1. Nb2FeB2 (P4/mbm), Ru substituting for Fe, 1 in 6: PBEsol D(E) averaged from about 0.4 eV below to about 0.4 eV above EF 0.506 states/eV per atom, spin polarization around the Fermi energy 26.12 %, total spin moment ms of the cell 9.043 μB, maximum spin magnetic moment on a single atom 1.751 μB
2. tetragonal U2Pt2In (P4/mbm, No. 127), Cd_In defect, 25% Cd substitution: HSE03 (remark: not the ground state) D(E) averaged from about 0.4 eV below to about 0.4 eV above EF 0.608 states/eV per atom, spin polarization around the Fermi energy 10.06 %, total spin moment ms of the cell 18.62 μB, maximum spin magnetic moment on a single atom 2.000 μB
3. tetragonal CaCo2SiGe (I4mm, No. 107), V_Ge× defect, cell size N_atoms = 25: PBEsol D(E) averaged from about 0.4 eV below to about 0.4 eV above EF 0.679 states/eV per atom
4. Y6As5Bi (C2/m), neutral O interstitial, 36-atom cell: MS-B86bl D(E) averaged from about 0.4 eV below to about 0.4 eV above EF 0.119 states/eV per atom